Task: estimate the r2SCAN result for an O atom (bonded to 2 Ga and 2 Zn; to 2 Ga and 1 Zn without the defect; 3.76 Å from the defect) at interstitial H (charge +1; as a hydroxyl; nearest metals In at 2.5 Å, Zn at 2.6 Å, Zn at 2.8 Å, Ga at 2.9 Å and Zn at 3.2 Å) in underdense amorphous InGaZnO4 of density 5.53 g/cm³ (remark: not checked against measurements; a learned potential made the glass; without the cell's charged background, about 0.2 eV higher per unit of positive charge; with the core hole its sign may differ).
Answer: initial-state O 1s core-level binding energy shift relative to the O average in the defect-free film 0.21 eV and initial-state O 1s core-level binding energy shift relative to the same atom in the defect-free structure 0.17 eV